the gas-phase dissociation MoCl(CO)4 → Mo(CO)4 + Cl / r2SCAN-D4//ωB97X-D3(BJ) (remark: not checked against measurements) / bond dissociation energy at 0 K 3.10 eV
amorphous Al2O3 with 7.2 OH/nm², reaction O-H* + MoOCl4 → O-MoOCl3* + HCl at a full inhibitor layer of ethanol (bound by EtOH + OH* → C2H5O* + H2O; 5.4 per nm²), less one molecule per cell,, cell footprint 1.11 nm², gas pressure set to 10 Pa / transition-state theory on HSE06-D3(BJ)//r2SCAN+rVV10 (remark: not checked against measurements; from a constrained structure, not a true saddle; one patch of a glass that a learned potential made; the slab has a lower form; with estimated vibrations) / log10 of the rate constant of the reaction from the adsorbed state in s⁻¹ (400 °C) -1.4
ZrO2 in the antipolar Pbca structure with a cation-site Si doping level of 6.25%, Zr30Si2O64 SQS supercell, one configuration, matched to the polar phase's (001) plane at -2% biaxial strain, own lowest-energy orientation / r2SCAN (remark: not checked against measurements) / energy relative to the polar Pca21 film 6.4 meV per formula unit
(2×2)-O_hcp/Ru(0001) at θ_O = 0.25, surface O atom (bonded to Ru, and to Si of the adsorbate; 0.9 Å above the adsorbate-free surface's top heavy atom) beside reacted SiH3 (split into SiH2 (on O and Ru) and H (on Ru)), adsorbed at an areal density of 0.99/nm² / PBEsol ΔSCF on r2SCAN+rVV10 geometries (remark: its lab check passed, but had no case like this; other products may be lower) / core-level O 1s binding energy (from the Fermi level, calibrated to one measured line) 529.24 eV
reaction MoSCl3(g) + e⁻ → MoSCl2⁻(g) + Cl(g) / PBE0-D3(BJ)//ωB97X-D3(BJ) (remark: not checked against measurements) / thermochemical threshold energy at 0 K 0.90 eV
amorphous InGaZnO4, O atom (bonded to 2 Ga and 1 Zn; 3.20 Å from the defect) at interstitial H (charge -1; as a hydroxyl; nearest metals Zn at 2.5 Å, Zn at 2.5 Å, Ga at 2.7 Å, In at 2.9 Å and Ga at 3.0 Å) / LAK on r2SCAN geometries (remark: such values missed their lab check; a learned potential made the glass; it may ionize in a larger cell; metals trap two of the electrons, and in HSE06 such forms are almost never as stable as charge +1) / quadrupole coupling C_Q of ¹⁷O 4.63 MHz
Ga2O3 in the amorphous state, Ga atom (bonded to 4 O; 3.52 Å from the defect) at an O vacancy (charge +2; the missing O was bonded to 3 Ga; nearest metals Ga at 2.6 Å, Ga at 2.8 Å, Ga at 2.8 Å, Ga at 3.0 Å and Ga at 3.2 Å) / r2SCAN (remark: such values missed their lab check; a learned potential made the glass; the sign means little, as η is near 1) / quadrupole coupling C_Q of ⁷¹Ga 6.2 MHz / field-gradient asymmetry η 0.98
amorphous mixed oxide of indium, gallium and zinc in the atomic proportions 5:1:3, O atom (bonded to 4 In; 3.55 Å from the defect) at interstitial H (charge +1; as a hydroxyl; nearest metals Zn at 2.3 Å, In at 2.6 Å, In at 2.7 Å, In at 2.8 Å and In at 2.9 Å) / HSE06 on r2SCAN geometries (remark: such values missed their lab check; a learned potential made the glass; the sign means little, as η is near 1) / quadrupole coupling C_Q of ¹⁷O 1.94 MHz
amorphous mixed oxide of indium, gallium and zinc in the atomic proportions 1:3:6, Zn atom (bonded to 4 O; 3.28 Å from the defect) at an O vacancy holding one H (charge +1; as H on metal; the missing O was bonded to 1 Ga and 3 Zn; nearest metals Zn at 1.8 Å, Zn at 1.9 Å, Zn at 2.3 Å, Ga at 2.8 Å and Zn at 3.3 Å) / r2SCAN (remark: such values missed their lab check; a learned potential made the glass) / quadrupole coupling C_Q of ⁶⁷Zn -15.8 MHz / field-gradient asymmetry η 0.72
HfO2, tetragonal, S.G. P42/nmc, film constrained in plane to the (011) net of the polar phase, biaxially strained by +2%, in its own energetically favored orientation / LDA (remark: not checked against measurements; the tetragonal cell is distorted, and is tetragonal only on average) / mean optical permittivity 5.11
O at the Ir(111)/3C-SiC(111) coincidence interface with Si-terminated SiC, one solute per 0.77 nm² of interface, lattice-matched at 4:3 surface cells with a 30° twist, mismatch strain of 1.9% and 1.9% taken up by SiC / RPBE (remark: not checked against measurements; an idealized interface, with no sites tried inside the SiC) / segregation energy from a substitutional site in bulk Ir (negative if bound) (most stable site) -2.38 eV
Pd2Al3 in P-3m1, no. 164, 0.2 at.% Al-rich / PBEsol + transition-state theory with r2SCAN vibrations (remark: the same calculation in r2SCAN missed its lab check on diffusion in compounds; a lower path may exist) / Arrhenius activation energy at 300 °C of the net-transport (not tracer) diffusivity of Pd (in the basal plane) 2.91 eV / log10 of the net-transport (not tracer) diffusivity of Pd in cm²/s at 100 °C (in the basal plane) -35.4 / log10 of the net-transport (not tracer) diffusivity of Pd in cm²/s at 300 °C (in the basal plane) -23.3 / log10 of the net-transport (not tracer) diffusivity of Pd in cm²/s at 400 °C (in the basal plane) -19.5
gaseous NbO2Br⁻, doublet, anion of: bromodioxoniobium / ωB97X-D3(BJ) / zero-point energy 0.164 eV
oxidative addition reaction Co(CO)3 + H2 → CoH2(CO)3 in the gas phase / transition-state theory with Eckart tunneling on ωB97M-V//ωB97X-D3(BJ) (remark: this method missed its lab check on rates; a lower saddle may exist; may be far slower at low pressure) / log10 of the rate constant in cm³ molecule⁻¹ s⁻¹ (100 °C, high-pressure limit) -16.4 / log10 of the rate constant in cm³ molecule⁻¹ s⁻¹ (200 °C, high-pressure limit) -15.3 / log10 of the rate constant in cm³ molecule⁻¹ s⁻¹ (300 °C, high-pressure limit) -14.6 / log10 of the rate constant in cm³ molecule⁻¹ s⁻¹ (400 °C, high-pressure limit) -14.1
GaCl3 adsorbed on Si(100)-(2×1) with one OH and one H per dimer, all OH on the same side of the row, not dissociated, surface concentration 0.85E14 cm-2 / RPBE-D3//r2SCAN+rVV10 (remark: not checked against measurements; counts from the monomer, though the vapour can be largely dimers) / adsorption energy (negative if bound) -1.19 eV
clean Si(001)-(2×1) surface, εxx = εyy = −1.5%, reaction In (second layer) + Si (top layer) → In (top layer) + Si (second layer) (direct exchange between the top two layers; the two bonded atoms swap places directly, with no adatom or vacancy to help), A = 2.29 nm² per surface cell / RPBE//r2SCAN+rVV10 (remark: not checked against measurements; its electronic state is in doubt; the surface rearranged as it relaxed) / reverse barrier 1.37 eV